According to PET-MAD-S 1.6 (machine-learned potential), Ag2SbGaTe4 (#40) has an average volume per atom of 33.9 A^3/atom.